DFT results

uranium nickel phosphide (UNi₂P₂) (I4/mmm) / DFT-HSE06 / density of states within about 0.2 eV of the Fermi energy: 0.335 states/eV per atom / spin polarization near the Fermi level: 17.89 % / maximum local spin moment: 2.018 μ_B
tantalum iron boride (TaFe₂B₄) (Immm) / RPA@PBEsol (remark: doubtful: it includes the strain energy of another functional's geometry) / formation enthalpy: -0.46 eV/atom